Computed values

| Compound | Space group | Case | lab value | Functional | Result |
|---|---|---|---|---|---|
| SrPbSn2O6 | #123 | - | - | DFT-r2SCAN | shear modulus (VRH average) 97.18 GPa; Hill-averaged Young's modulus 244.6 GPa; elastic tensor component C11 313.3 GPa; elastic tensor component C12 96.56 GPa; elastic tensor component C13 96.50 GPa |
| HfGe2NbO8 | #21 | - | - | MACE-MPA-0 (machine-learned potential) | shear modulus (VRH average) 44.47 GPa; Hill-averaged Young's modulus 120.2 GPa; ν_H 0.351; polycrystalline longitudinal elastic wave velocity v_l 5.731 km s⁻¹; transverse acoustic velocity v_T in polycrystalline form 2.745 km s⁻¹; Debye temperature from elastic wave velocities 393.1 K |
| Ba3PbHf2O9 | #123 | - | - | MACE-MPA-0 (machine-learned potential) | shear modulus (VRH average) 78.57 GPa; Hill-averaged Young's modulus 197.2 GPa; elastic tensor component C11 256.9 GPa; elastic tensor component C12 76.68 GPa; elastic tensor component C13 74.12 GPa; elastic tensor component C33 243.1 GPa |
| InGaAsSb | #160 | - | - | r2SCAN+SOC | shear modulus (VRH average) 31.23 GPa; Hill-averaged Young's modulus 78.73 GPa; elastic tensor component C11 102.5 GPa; elastic tensor component C12 34.06 GPa; elastic tensor component C13 27.26 GPa; elastic tensor component C33 110.5 GPa |
| rock-salt beryllium selenide | - | - | - | DFT-PBEsol | shear modulus (VRH average) 72.44 GPa; Hill-averaged Young's modulus 173.0 GPa; relative energy vs. the sphalerite-type polymorph 477.4 meV per atom; ν_H 0.194; polycrystalline longitudinal elastic wave velocity v_l 6.150 km s⁻¹; transverse acoustic velocity v_T in polycrystalline form 3.789 km s⁻¹ |
| SbTiO3 | #160 | - | - | MACE-MPA-0 (machine-learned potential) | shear modulus (VRH average) 34.57 GPa; Hill-averaged Young's modulus 92.51 GPa; elastic tensor component C11 163.3 GPa; elastic tensor component C12 92.94 GPa; elastic tensor component C13 57.32 GPa; elastic tensor component C33 131.1 GPa |
| GeSn4 | #166 | - | - | MACE-MPA-0 (machine-learned potential) | shear modulus (VRH average) 10.41 GPa; Hill-averaged Young's modulus 28.49 GPa; elastic tensor component C11 50.31 GPa; elastic tensor component C12 29.40 GPa; elastic tensor component C13 27.21 GPa; elastic tensor component C33 55.94 GPa |
| Ga2PAs | P-4m2 | on the lattice of Al2PAs | - | DFT-r2SCAN | shear modulus (VRH average) 52.02 GPa; Hill-averaged Young's modulus 127.2 GPa; elastic tensor component C11 154.6 GPa; elastic tensor component C12 22.95 GPa; elastic tensor component C13 51.62 GPa |
| Ni3O4 | Fd-3m | - | - | DFT-PBEsol | shear modulus (VRH average) 59.34 GPa; Hill-averaged Young's modulus 163.7 GPa; elastic tensor component C11 292.1 GPa; elastic tensor component C12 193.2 GPa; elastic tensor component C44 67.05 GPa |
| zinc-blende titanium carbide | - | - | TiC (Fm-3m): shear modulus = 193.1 GPa, Poisson's ratio = 0.19 (bulk value); TiC (fcc, Fm-3m): Young's modulus = 470 GPa | GFN1-xTB (tight binding) | shear modulus (VRH average) 41.48 GPa; Hill-averaged Young's modulus 115.7 GPa; elastic tensor component C11 235.6 GPa; elastic tensor component C12 157.6 GPa; elastic tensor component C44 43.24 GPa; ν_H 0.395 |
| HfZrSi4 | #13 | - | - | MACE-MPA-0 (machine-learned potential) | shear modulus (VRH average) 83.48 GPa; Hill-averaged Young's modulus 207.1 GPa |
| Cd4SSeTe2 | #6 | - | - | Stillinger-Weber (force field) | shear modulus (VRH average) 25.97 GPa; Hill-averaged Young's modulus 66.18 GPa; ν_H 0.274; polycrystalline longitudinal elastic wave velocity v_l 3.838 km s⁻¹; transverse acoustic velocity v_T in polycrystalline form 2.141 km s⁻¹; Debye temperature from elastic wave velocities 228.7 K |
| InGaO3 II | - | - | - | SevenNet-l3i5 (machine-learned potential) | shear modulus (VRH average) 70.39 GPa; Hill-averaged Young's modulus 185.0 GPa; ν_H 0.314; polycrystalline longitudinal elastic wave velocity v_l 6.352 km s⁻¹; transverse acoustic velocity v_T in polycrystalline form 3.306 km s⁻¹; Debye temperature from elastic wave velocities 481.2 K |
| Ti4AlSi3 | #139 | - | - | PET-MAD-S 1.6 (machine-learned potential) | shear modulus (VRH average) 38.30 GPa; Hill-averaged Young's modulus 104.4 GPa; ν_H 0.363; polycrystalline longitudinal elastic wave velocity v_l 6.466 km s⁻¹; transverse acoustic velocity v_T in polycrystalline form 2.996 km s⁻¹; Debye temperature from elastic wave velocities 409.9 K |
| hexagonal lithium phosphide | - | - | - | DFT-PBEsol | shear modulus (VRH average) 34.74 GPa; Hill-averaged Young's modulus 81.25 GPa; elastic tensor component C11 100.9 GPa; elastic tensor component C12 22.68 GPa; elastic tensor component C13 4.16 GPa |
| GaAlP2 | P-4m2 | - | - | CHGNet 0.3.0 (machine-learned potential) | shear modulus (VRH average) 17.73 GPa; Hill-averaged Young's modulus 49.24 GPa; elastic tensor component C11 102.7 GPa; elastic tensor component C12 54.58 GPa; elastic tensor component C13 65.75 GPa; elastic tensor component C33 85.44 GPa |
| Se (selenium) | #221 | - | Se (P3121): shear modulus = 9 GPa; Se (amorphous): Young's modulus = 10.3 GPa (293 K), Poisson's ratio = 0.331 (298 K) | CHGNet 0.3.0 (machine-learned potential) | shear modulus (VRH average) 11.86 GPa; Hill-averaged Young's modulus 34.09 GPa; elastic tensor component C11 134.8 GPa; elastic tensor component C12 68.05 GPa; elastic tensor component C44 4.90 GPa; ν_H 0.437 |
| CaCuO2 | P4/mmm | - | - | MACE-MPA-0 (machine-learned potential) | shear modulus (VRH average) 68.62 GPa; Hill-averaged Young's modulus 174.3 GPa; elastic tensor component C11 275.9 GPa; elastic tensor component C12 142.2 GPa; elastic tensor component C13 37.52 GPa; elastic tensor component C33 198.5 GPa |
| Sc2InGaO6 | #146 | - | - | MACE-MPA-0 (machine-learned potential) | shear modulus (VRH average) 72.60 GPa; Hill-averaged Young's modulus 190.1 GPa; elastic tensor component C11 281.7 GPa; elastic tensor component C12 138.5 GPa; elastic tensor component C13 104.0 GPa; elastic tensor component C33 249.8 GPa |
| LiNbO3-type manganese metastannate | - | - | - | PET-OMat-S (machine-learned potential) | shear modulus (VRH average) 70.15 GPa; Hill-averaged Young's modulus 182.3 GPa; elastic tensor component C11 265.9 GPa; elastic tensor component C12 122.1 GPa; elastic tensor component C13 101.5 GPa; elastic tensor component C33 200.9 GPa |
| Au | Fm-3m | - | shear modulus = 28 GPa (fcc, 293 K), Young's modulus = 78.5 GPa (fcc, hard-drawn metal), C11 = 186 GPa (fcc), C12 = 157 GPa (fcc, single crystal, 298 K), C44 = 40 GPa (single crystal) | EAM (force field) | shear modulus (VRH average) 27.54 GPa; Hill-averaged Young's modulus 78.33 GPa; elastic tensor component C11 186.6 GPa; elastic tensor component C12 157.5 GPa; elastic tensor component C44 42.22 GPa |
| LaSbFe2O6 | R3 | - | - | PET-OMat-S (machine-learned potential) | shear modulus (VRH average) 46.06 GPa; Hill-averaged Young's modulus 119.7 GPa; elastic tensor component C11 218.0 GPa; elastic tensor component C12 107.6 GPa; elastic tensor component C13 45.35 GPa; elastic tensor component C33 124.7 GPa |
| Ga2In3P5 | #44 | - | - | MACE-MPA-0 (machine-learned potential) | shear modulus (VRH average) 33.99 GPa; Hill-averaged Young's modulus 88.27 GPa; ν_H 0.298; estimated Vickers hardness (empirical correlation) 5.133 GPa; polycrystalline longitudinal elastic wave velocity v_l 5.209 km s⁻¹; transverse acoustic velocity v_T in polycrystalline form 2.793 km s⁻¹ |
| CoPtNi | #156 | - | - | EAM (force field) | shear modulus (VRH average) 57.77 GPa; Hill-averaged Young's modulus 157.2 GPa; elastic tensor component C11 288.2 GPa; elastic tensor component C12 155.9 GPa; elastic tensor component C13 129.4 GPa; elastic tensor component C33 280.6 GPa |
| MgCd2HgTe4 | Cm | - | - | MACE-MPA-0+D3(BJ) (machine-learned potential) | shear modulus (VRH average) 11.49 GPa; Hill-averaged Young's modulus 31.36 GPa; ν_H 0.365; polycrystalline longitudinal elastic wave velocity v_l 3.069 km s⁻¹; transverse acoustic velocity v_T in polycrystalline form 1.415 km s⁻¹; Debye temperature from elastic wave velocities 145.5 K |
| AlGa5N6 | #8 | - | - | MACE-MPA-0 (machine-learned potential) | shear modulus (VRH average) 102.2 GPa; Hill-averaged Young's modulus 252.3 GPa; ν_H 0.234; estimated Vickers hardness (empirical correlation) 15.43 GPa; polycrystalline longitudinal elastic wave velocity v_l 7.304 km s⁻¹; transverse acoustic velocity v_T in polycrystalline form 4.303 km s⁻¹ |
| SnHfGe2 | #160 | - | - | PET-OMat-S (machine-learned potential) | shear modulus (VRH average) 8.82 GPa; Hill-averaged Young's modulus 25.06 GPa; elastic tensor component C11 63.99 GPa; elastic tensor component C12 41.45 GPa; elastic tensor component C13 45.96 GPa; elastic tensor component C33 81.73 GPa |
| ZrPb4Ge5 | I-4 | - | - | PET-OMat-S (machine-learned potential) | shear modulus (VRH average) 5.26 GPa; Hill-averaged Young's modulus 15.12 GPa; elastic tensor component C11 44.08 GPa; elastic tensor component C12 38.29 GPa; elastic tensor component C13 35.95 GPa; elastic tensor component C33 44.67 GPa |
| SnWO5 | Pmc21 | - | - | PET-OMAD-S (machine-learned potential) | shear modulus (VRH average) 29.45 GPa; Hill-averaged Young's modulus 66.85 GPa; ν_H 0.135; polycrystalline longitudinal elastic wave velocity v_l 3.489 km s⁻¹; transverse acoustic velocity v_T in polycrystalline form 2.266 km s⁻¹; Debye temperature from elastic wave velocities 294.7 K |
| BiScO3 (bismuth scandate) | #156 | lattice parameters set to LuScO3 values | - | DFT-PBE | shear modulus (VRH average) 42.18 GPa; Hill-averaged Young's modulus 119.1 GPa; elastic tensor component C11 282.5 GPa; elastic tensor component C12 238.7 GPa; elastic tensor component C13 190.2 GPa |
| 1T-hafnium disulfide | - | - | - | rev-vdW-DF2 | shear modulus (VRH average) 27.47 GPa; Hill-averaged Young's modulus 66.63 GPa; elastic tensor component C11 144.5 GPa; elastic tensor component C12 27.05 GPa; elastic tensor component C13 8.50 GPa |
| L10 iron palladium | - | - | - | EAM (force field) | shear modulus (VRH average) 55.50 GPa; Hill-averaged Young's modulus 150.6 GPa; elastic tensor component C11 268.0 GPa; elastic tensor component C12 105.9 GPa; elastic tensor component C13 156.8 GPa; elastic tensor component C33 202.2 GPa |